First-principles data

At the PBEsol ΔSCF on r2SCAN geometries level, Ga(Ge) in Ge (at the measured lattice, charge -1, atom: Ge with 1 Ga at 2.42 Å and 3 Ge at 2.44 to 2.45 Å, 2.4 Å from the defect) (remark: such values missed their lab check; one k-point can split like atoms by about 0.3 eV) shows a Ge 2p core-level shift relative to the perfect crystal of -0.47 eV.